Calculated properties

[r2SCAN + spin-orbit coupling] post-perovskite MgSiO3: magnitude of the valence-band spin splitting = 0.00 meV, α (VB spin splitting) = 0.00 eV Å, conduction-band spin splitting = 0.00 meV, spin-splitting coefficient αCB = 0.00 eV Å
[r2SCAN+rVV10] Ni2PtTe6 (nickel platinum telluride) [C2/m, no. 12]: interband ε2 at 0.5 eV = 64, interband ε2 at 0.75 eV = 47, interband ε2 at 1 eV = 42, interband ε2 at 1.25 eV = 35, interband ε2 at 1.5 eV = 32, interband ε2 at 2 eV = 24
[r2SCAN+rVV10] Cs3U3NpS8 (cesium uranium neptunium sulfide) [R-3m, no. 166]: local magnetic moment on U = 2.37 μ_B, local magnetic moment on Np = 3.59 μ_B
[DFT (r2SCAN)] Y2MgGa [P4/mmm]: real part of the dielectric function at 633 nm = -3.7, ε″(633 nm) = 19